r2SCAN run on α-aluminum(III) oxide (space group R-3c), C_O–La_Al center, q = 0 (remark: such values missed their lab check, which had only other elements) finished: Al 2p binding energy shift relative to defect-free bulk in the initial-state approximation (single atom 2.2 Å from the defect centre) = -0.65 eV, initial-state Al 2p core-level binding-energy shift relative to the perfect crystal (single atom 2.3 Å from the defect center, lower value of the 2 inequivalent sites at that distance) = -0.48 eV, initial-state Al 2p core-level binding energy shift relative to the pristine crystal for an atom 2.3 Å from the defect center (higher value of 2 inequivalent site types at that distance) = -0.33 eV, Al 2p binding energy shift relative to defect-free bulk in the initial-state approximation (single atom 3.6 Å from the defect centre) = 0.01 eV, Al 2p binding energy shift relative to defect-free bulk in the initial-state approximation (single atom 4.4 Å from the defect centre) = 0.45 eV
r2SCAN run on wurtzite aluminium nitride (space group P63mc), S_N–S_N center, q = 0 (remark: such values missed their lab check, which had only other elements) finished: Al 2p binding energy shift relative to defect-free bulk in the initial-state approximation (single atom 1.8 Å from the defect centre) = -0.82 eV, Al 2p binding energy shift relative to defect-free bulk in the initial-state approximation (single atom 2.6 Å from the defect centre) = 0.41 eV, initial-state Al 2p core-level binding-energy shift relative to the perfect crystal (single atom 2.7 Å from the defect center, lower value of the 2 inequivalent sites at that distance) = 0.25 eV, initial-state Al 2p core-level binding energy shift relative to the pristine crystal for an atom 2.7 Å from the defect center (higher value of 2 inequivalent site types at that distance) = 0.39 eV, Al 2p binding energy shift relative to defect-free bulk in the initial-state approximation (single atom 2.8 Å from the defect centre) = 0.34 eV, Al 2p binding energy shift relative to defect-free bulk in the initial-state approximation (single atom 3.3 Å from the defect centre) = -0.39 eV